| Formula | Space group | Case | Theory | Remark | Result |
|---|---|---|---|---|---|
| La2ZnO4 | Pnma | holes | r2SCAN with spin–orbit coupling | - | thermopower S with 1e+18 carriers/cm³ at 600 K 780 uV/K; thermopower S with 1e+19 carriers/cm³ at 600 K 582 uV/K; thermopower S with 1e+20 carriers/cm³ at 600 K 384 uV/K; thermopower S with 1e+21 carriers/cm³ at 600 K 191 uV/K |
| Ba2Pb | Pnma | electrons | HSE06 with spin–orbit coupling | - | thermopower S with 1e+18 carriers/cm³ at 600 K -175 uV/K; thermopower S with 1e+19 carriers/cm³ at 600 K -251 uV/K; thermopower S with 1e+20 carriers/cm³ at 600 K -124 uV/K; thermopower S with 1e+21 carriers/cm³ at 600 K -58 uV/K |
| Ba2Mg2Sb3 | C2/m | conduction electrons | r2SCAN with spin–orbit coupling | The undoped crystal's own electrons and holes change the coefficient by 10 μV/K or more up to 10¹⁹ per cm³ at 600 K and up to 10¹⁹ at 900 K, and the second set's often at heavier doping and lower temperature too. Those values, of which some even have their sign reversed, hang on the gap, and on giving electrons and holes the same relaxation time. r2SCAN usually makes a gap too narrow. HSE06 gives these bands a gap of 0.68 eV | thermopower S with 1e+18 carriers/cm³ at 600 K -198 uV/K; thermopower S with 1e+19 carriers/cm³ at 600 K -357 uV/K; thermopower S with 1e+20 carriers/cm³ at 600 K -174 uV/K; thermopower S with 1e+21 carriers/cm³ at 600 K -34 uV/K |
| beta-Ca2SiO4 | P21/c | electrons | HSE06 with spin–orbit coupling | - | thermopower S with 1e+18 carriers/cm³ at 600 K -487 uV/K; thermopower S with 1e+19 carriers/cm³ at 600 K -292 uV/K; thermopower S with 1e+20 carriers/cm³ at 600 K -120 uV/K |
| In2SiF6 | Fmmm | holes | HSE06 with spin–orbit coupling | - | thermopower S with 1e+18 carriers/cm³ at 600 K 606 uV/K; thermopower S with 1e+19 carriers/cm³ at 600 K 408 uV/K; thermopower S with 1e+20 carriers/cm³ at 600 K 214 uV/K; thermopower S with 1e+21 carriers/cm³ at 600 K 65 uV/K |
| MgBeSn2P4 | I-4 | holes | r2SCAN with spin–orbit coupling | - | thermopower S with 1e+18 carriers/cm³ at 600 K 636 uV/K; thermopower S with 1e+19 carriers/cm³ at 600 K 438 uV/K; thermopower S with 1e+20 carriers/cm³ at 600 K 251 uV/K; thermopower S with 1e+21 carriers/cm³ at 600 K 99 uV/K |
| La2MgPtO6 | R-3 | conduction electrons | r2SCAN with spin–orbit coupling | - | thermopower S with 1e+18 carriers/cm³ at 600 K -748 uV/K; thermopower S with 1e+19 carriers/cm³ at 600 K -550 uV/K; thermopower S with 1e+20 carriers/cm³ at 600 K -352 uV/K; thermopower S with 1e+21 carriers/cm³ at 600 K -163 uV/K |
| Bi3Mg2Sb3O14 | R-3m | electrons | HSE06 with spin–orbit coupling | - | thermopower S with 1e+18 carriers/cm³ at 600 K -600 uV/K; thermopower S with 1e+19 carriers/cm³ at 600 K -404 uV/K; thermopower S with 1e+20 carriers/cm³ at 600 K -222 uV/K; thermopower S with 1e+21 carriers/cm³ at 600 K -101 uV/K |
| BiSc3S6 | P21/m | holes | HSE06 with spin–orbit coupling | - | thermopower S with 1e+18 carriers/cm³ at 600 K 614 uV/K; thermopower S with 1e+19 carriers/cm³ at 600 K 416 uV/K; thermopower S with 1e+20 carriers/cm³ at 600 K 224 uV/K; thermopower S with 1e+21 carriers/cm³ at 600 K 74 uV/K |
| Ag2CuPO4 | P1 | conduction electrons | r2SCAN with spin–orbit coupling | The undoped crystal's own electrons and holes change the coefficient by 10 μV/K or more up to 10¹⁸ per cm³ at 600 K and up to 10¹⁹ at 900 K, and the second set's often at heavier doping and lower temperature too. Those values hang on the gap, and on giving electrons and holes the same relaxation time. r2SCAN usually makes a gap too narrow. HSE06 gives these bands a gap of 1.60 eV | thermopower S with 1e+18 carriers/cm³ at 600 K -535 uV/K; thermopower S with 1e+19 carriers/cm³ at 600 K -391 uV/K; thermopower S with 1e+20 carriers/cm³ at 600 K -200 uV/K; thermopower S with 1e+21 carriers/cm³ at 600 K -54 uV/K |
| NbS2Br2 | P-1 | holes | r2SCAN with spin–orbit coupling | - | thermopower S with 1e+18 carriers/cm³ at 600 K 738 uV/K; thermopower S with 1e+19 carriers/cm³ at 600 K 540 uV/K; thermopower S with 1e+20 carriers/cm³ at 600 K 341 uV/K; thermopower S with 1e+21 carriers/cm³ at 600 K 141 uV/K |
| ordered Sr0.25Ca0.75O | Pm-3m | holes | r2SCAN with spin–orbit coupling | - | thermopower S with 1e+18 carriers/cm³ at 600 K 794 uV/K; thermopower S with 1e+19 carriers/cm³ at 600 K 596 uV/K; thermopower S with 1e+20 carriers/cm³ at 600 K 400 uV/K; thermopower S with 1e+21 carriers/cm³ at 600 K 217 uV/K |